{"formula": "ordered Ga0.75Al0.25P", "sg": "P-43m, cubic", "case": "Al-site Zr, an ordered alloy", "xc": "r2SCAN meta-GGA", "Bader charge on Zr for defect charge state q = +1 [e]": 1.89, "Bader charge on Zr for defect charge state q = 0 [e]": 1.70, "Bader charge on Zr for defect charge state q = -1 [e]": 1.52}
{"formula": "ZrF4 in amorphous form", "case": "top Zr atom (originally bonded to 6 F) carrying 1 PMe3, 1.39 nm² cell", "xc": "r²SCAN+rVV10", "remark": "one site of one small amorphous model", "Bader charge q of the zirconium atom [e]": 2.78, "total ligand charge by Bader partitioning [e]": 0.28, "outward displacement of the Zr atom [Å]": 0.04, "shortest zirconium–surface bond length [Å]": 2.05, "residual coordination number of the Zr atom to the surface": 5}
{"formula": "fluorinated monoclinic ZrO2(-111), with 18.0 F per nm²", "case": "top Zr atom (originally bonded to 6 F; already out on the surface, 6.4 Å from its lattice site) carrying 1 OH (the surface has 1 F fewer), in a rebuilt form of the surface, 1.33 nm² cell", "xc": "r²SCAN+rVV10", "remark": "includes a rearrangement of the surface; the surface has many rebuilt forms, and lower ones may exist; the surface is metastable, as it has a lower form", "Bader charge q of the zirconium atom [e]": 2.81, "total ligand charge by Bader partitioning [e]": -0.62, "outward displacement of the Zr atom [Å]": -2.73, "shortest zirconium–surface bond length [Å]": 2.04, "residual coordination number of the Zr atom to the surface": 6}
{"formula": "ordered ZnSe0.25S0.75", "sg": "P-43m, cubic", "case": "Zn-site Zr, an ordered alloy", "xc": "r2SCAN meta-GGA", "Bader charge on Zr for defect charge state q = +2 [e]": 2.12, "Bader charge on Zr for defect charge state q = +1 [e]": 1.83, "Bader charge on Zr for defect charge state q = 0 [e]": 1.48}